Calculated properties

* one extra H2O molecule (intact or dissociated into two OH groups) in amorphous In-Ga-Zn-O (In:Ga:Zn = 1:3:6), at a site beside a void where it rests at charge 0 as two hydroxyls, with O bonded to Zn at 1.93 Å, Zn at 1.93 Å, and O bonded to Ga at 1.86 Å, Zn at 1.92 Å, Fermi level at the conduction band minimum, against water vapour: r²SCAN (remark: a learned potential made the glass; not checked against measurements, and a related check on crystals missed; without dispersion; one site in one model; includes a lasting rearrangement of the glass) formation energy (charge 0) -1.87 eV
* Al2Pd (Fm-3m, No. 225): RPBE (remark: not checked against measurements) product ρλ of resistivity and mean free path (constant mean free path) 8.04 ×10⁻¹⁶ Ω m²
* threefold-coordinated N with a dangling bond (bonded to two Si and one Ga) near Si3N4/Al0.25Ga0.75N interfaces on polar Al0.25Ga0.75N faces, 1.4 Å into the amorphous Si3N4 from interface 1, the metal face, (0001), of Al0.25Ga0.75N against Si3N4: HSE (remark: one site in one model) net spin moment (charge state -1) 0.00 μB, length of the N atom's shortest bond, to Si (charge state -1) 1.717 Å, intrinsic atomic orbital (IAO) charge of the N atom (charge state -1) -1.02 e
* 180° DW on (010) in o-Hf0.5Zr0.5O2 (Pca21), with the tetragonal pattern kept and the polar layers shifted by half a cell, cations ordered in planes that alternate along c: HSE06 on r2SCAN+rVV10 geometries (remark: not checked against measurements) wall energy 294.8 mJ/m², barrier for the whole wall to move one step (with oxygen staying in its cation tetrahedron) 86.4 mJ/m²
* Ag (Fm-3m), Ru on Ag's site next to a vacancy of Ag, in the lowest form on its migration path: RPBE (remark: a rival form or path lies close; the same calculation in PBEsol missed its lab check) relaxation volume -9.5 Å³
* amorphous In-Ga-Zn oxide (In:Ga:Zn = 1:1:2), O atom (bonded to 2 In, 1 Ga and 1 Zn; 3.99 Å from the defect) at an O vacancy (charge +2; the missing O was bonded to 1 In, 1 Ga and 2 Zn; nearest metals Zn at 2.4 Å, In at 2.4 Å, Zn at 2.6 Å, Ga at 2.8 Å and Ga at 3.6 Å): HSE06 on r2SCAN geometries (remark: such values missed their lab check; a learned potential made the glass; includes a lasting rearrangement of the glass) quadrupole coupling C_Q of ¹⁷O 2.76 MHz
* hydroxylated monoclinic ZrO2(001) with 7.5 bridging OH per nm² and atomic F adsorbed, adsorbate loading of 0.93 per nm²: r2SCAN+rVV10 (remark: a bond of the surface opens) net Bader charge on the adsorbate -0.78 e, vacuum level shift on adsorption 0.02 eV, magnitude of the adsorbate's Hirshfeld spin moment 0.00 μB
* electron-impact fragmentation of ReO2Cl2 gas into the cation ReO2Cl⁺ and the atomic anion Cl⁻: PBE0-D3(BJ)//ωB97X-D3(BJ) (remark: not checked against measurements) thermochemical threshold energy at 0 K 9.53 eV
* InGaZnO4 in the amorphous phase, O atom (bonded to 1 In, 1 Ga and 1 Zn at 1.80 to 2.02 Å), pristine structure from quench run 3: LAK on r2SCAN geometries (remark: such values missed their lab check; a learned potential made the glass) quadrupole coupling C_Q of ¹⁷O 4.79 MHz
* bare Ru(0001), reaction HfCl4 → HfCl3* + Cl* at a full inhibitor layer of C6H6 (bound by C6H6 → C6H6*; 2.5 per nm²), 1.57 nm² cell, gas at 10 Pa: transition-state theory on r2SCAN+rVV10 (remark: not checked against measurements; the inhibitors move aside, over an unknown barrier; with estimated vibrations) Arrhenius activation energy of the reaction from the adsorbed state (250 °C) 0.63 eV, log10 of the prefactor of the reaction from the adsorbed state in s⁻¹ (250 °C) 12.0, log10 of the rate constant of the reaction from the adsorbed state in s⁻¹ (250 °C) 5.9, log10 of the reverse rate constant in s⁻¹ (250 °C) 7.5, log10 of the forward rate per site in s⁻¹, ignoring the reverse reaction (250 °C) -2.0
* SiC (F-43m), slip by 1/2[1-10] on (111), in the shuffle set, with 2×10²⁰ free holes per cm³: r²SCAN slip vector length 3.080 Å
* gaseous AsH2(CF3)⁺, doublet, cation of: (trifluoromethyl)arsine: ωB97X-D3(BJ) As-H distance (center to ligand) 1.499 Å, As-C distance 2.040 Å, C-As-H angle 110 degrees, H-As-H angle 110 degrees
* pristine iridium (111) substrate, O atom (bonded to C, and to Ir of the surface) of intact adsorbed CF3COOH, coverage = 0.98/nm2: r2SCAN+rVV10 bond length O-C 1.34 Å, bond length O-Ir (to the surface) 2.05 Å, height above the adsorbate-free surface's top heavy atom 2.0 Å
* coincidence interface of Ir(111) with Si-terminated 3C-SiC(111), commensurate 4:3 interface supercell, rotated 30°, SiC strained 1.9%/1.9%: r2SCAN+rVV10 (remark: not checked against measurements; an idealized interface) work of cleaving inside the Ir, leaving its interfacial layer attached 5.08 J/m²
* the aqueous oxidation of the Si-Sn bond of SiH3-SnH3 (a cluster model of SiGeSn) by peracetic acid, 3 further explicit waters, etchant at 1 mol/L, one-step oxidation: B3LYP-D4/C-PCM (remark: this method missed its lab check) Gibbs energy rise at 25 °C (between the two points that set ωB97M-V's barrier) 97.9 kJ/mol
* single Sc atom on freestanding pristine monolayer TiS2 in the 1T phase, as adsorbed: r2SCAN+rVV10 (remark: this method missed its lab check) distance from the sheet's mid-plane 2.56 Å
* gas-phase dissociative electron attachment e⁻ + Ti(OMe)4(OH2) → Ti(OMe)3(OH2)⁻ (as loosely held pieces) + OCH3: r2SCAN-D4//ωB97X-D3(BJ) (remark: not checked against measurements; a ground state's spin is unsure) thermochemical threshold energy at 0 K 4.00 eV
* rutile (001) TiO2/HfO2 SL, 3 and 1 cation planes in turn, stress-free, space group Imma: HSE06 on r2SCAN+rVV10 geometries (remark: not checked against measurements) computed band gap 3.70 eV
* gaseous Ta(OEt)⁻, quartet, anion of: ethoxotantalum: ωB97X-D3(BJ) Hirshfeld charge on the Ta atom -0.62 e, Hirshfeld charge on the ethoxo ligand -0.37 e, Hirshfeld spin population on the Ta atom 2.93, Hirshfeld spin population on the ethoxo ligand 0.07
* amorphous oxide with a metal composition of In:Ga:Zn = 2:2:1, O atom (neighbours Zn at 1.95 Å (which has 4 O), In at 2.11 Å (5 O), In at 2.16 Å (6 O), In at 2.24 Å (6 O)), pristine structure from quench run 3: r2SCAN ΔSCF (remark: not checked against measurements; a learned potential made the glass) core-level O 1s binding-energy shift (relative to its element's mean in the defect-free film) 0.18 eV
* Si-terminated Mo3Si(110) slab with In substituted at one Si site 3.2 Å below the surface: r2SCAN+rVV10 on rescaled rev-vdW-DF2 geometries (remark: the same calculation in rev-vdW-DF2 missed its lab check on pure metals) substitution energy (In taken from gaseous InH3 minus 3/2 H2, Si returned to solid Si) -0.01 eV
* AsHBr + Br channel of gas-phase AsHBr2 dissociation: PBE0-D3(BJ)//ωB97X-D3(BJ) (remark: not checked against measurements) bond dissociation energy at 0 K 2.62 eV
* Al(CH3O)Cl* → AlCl* + CH3O* on Al-terminated Al3Ta(110): optB88-vdW//rev-vdW-DF2 (remark: this method puts whole depositions too far uphill) reaction energy (each species adsorbed separately) 0.73 eV
* clean C54 TiSi2(001) versus amorphous SiO2 with 4.1 OH groups per nm², initial uptake of tricarbonyl(trimethylenemethane)ruthenium after the inhibitor butylphosphonic acid (100 Pa; a layer with a one-molecule gap in each cell wherever it stays), under 10 Pa of precursor: transition-state theory on r2SCAN+rVV10 (no better than guessing on published processes) (remark: this method missed its lab check on sticking probabilities; first steps on ideal surfaces, not a film's selectivity; one patch of a glass that a learned potential made; the limits are for a further step that takes 1 s or no time; the reference surface relaxed to a lower form; the slab has a lower form; this approach missed its lab check on selectivity; uptake on SiO2 may be too high; uptake on TiSi2(001) is rough) lower limit of log10 of the uptake rate on TiSi2(001) over that on SiO2 (150 °C) -1.8, lower limit of log10 of the uptake rate on TiSi2(001) over that on SiO2 (250 °C) -1.5, upper limit of log10 of the uptake rate on TiSi2(001) over that on SiO2 (150 °C) -0.4, upper limit of log10 of the uptake rate on TiSi2(001) over that on SiO2 (250 °C) -0.5
* CH2CHCCH* ⟶ CH2CHCC* + H* at the Si-terminated (011) facet of PtSi (lattice constants b < a < c): optB88-vdW//rev-vdW-DF2 (remark: not checked against measurements; the surface itself rearranges) reaction energy (each species adsorbed separately) 0.68 eV
* dissociative electron ionisation of an isolated SiF3(OH) molecule into SiF3⁺, neutral OH and 2 outgoing electrons: PBE0-D3(BJ)//ωB97X-D3(BJ) (remark: not checked against measurements) thermochemical threshold energy at 0 K 14.94 eV
* rhombohedral BaO3Ti (R3m, No. 160), As_Ba center, Δμi = 0 for all elements, relative to the elemental phases: r2SCAN with HSE06 band edges (remark: not checked against measurements) formation energy with Fermi level in mid gap 4.92 eV, most stable charge with Fermi level in mid gap 1 e
* polar orthorhombic (Pca21) Hf0.5Zr0.5O2 with Mg on 3.12% of the cation sites and compensating vacancies on 1.56% of the O sites, unstressed, disorder represented by a single Zr16Hf15MgO63 quasirandom cell: r²SCAN mean static permittivity (at fixed strain) 23.6, static permittivity along the long axis a (at fixed strain) 20.3, static permittivity along b (at fixed strain) 25.2, static permittivity along the polar axis c (at fixed strain) 25.3
* alpha-Al2O3, Zn_i center, defect charge +2, concentration 1e20 cm⁻³, carrier-phonon scattering not included: HSE06 (partly with r2SCAN force constants) + T-matrix and Boltzmann transport (remark: the same calculation in r2SCAN missed its lab check on dopants that give free carriers; the defect's scattering is probably a little low) mean phonon-defect scattering rate from the force-constant change alone (2 THz) 1.1 ns⁻¹, mean phonon-defect scattering rate from the force-constant change alone (3 THz) 6.0 ns⁻¹, mean phonon-defect scattering rate from the force-constant change alone (4 THz) 21 ns⁻¹, mean phonon-defect scattering rate from the force-constant change alone (6 THz) 160 ns⁻¹, mean phonon-defect scattering rate from the force-constant change alone (8 THz) 190 ns⁻¹, mean phonon-defect scattering rate from the force-constant change alone (12 THz) 200 ns⁻¹
* Ti (P63/mmc), Si migration by the vacancy mechanism, on Ti's site, paired with a vacancy of Ti: r²SCAN magnetic moment of Si (in the lowest state) 0.01 μB, relaxation volume (in the lowest state) -13.4 Å³, shortest Si-Ti distance (in the lowest state) 2.74 Å
* Ta3AlC2 (P63/mmc), r2SCAN structure: LAK + Boltzmann transport with a constant mean free path (remark: the same calculation in r2SCAN missed its lab check) ordinary weak-field Hall coefficient at 295 K (negative if electron-like) (field along a) 9.22 ×10⁻¹⁰ m³/C, ordinary weak-field Hall coefficient at 295 K (negative if electron-like) (field along c) -52.2 ×10⁻¹⁰ m³/C, ordinary weak-field Hall coefficient at 295 K (negative if electron-like) (averaged over directions) -11.2 ×10⁻¹⁰ m³/C
* bare (100) face of TiN, tetrakis(dimethylamido)molybdenum adsorbed, 1.16 nm² periodic slab model: transition-state theory on r2SCAN+rVV10 (remark: not checked against measurements; crowded by its periodic images) Arrhenius activation energy of molecular desorption (250 °C) 3.17 eV, log10 of the prefactor of molecular desorption in s⁻¹ (250 °C) 22.4, log10 of the rate constant of molecular desorption in s⁻¹ (150 °C) -15.4, log10 of the rate constant of molecular desorption in s⁻¹ (250 °C) -8.1, log10 of the rate constant of molecular desorption in s⁻¹ (350 °C) -3.3, log10 of the rate constant of molecular desorption in s⁻¹ (450 °C) 0.2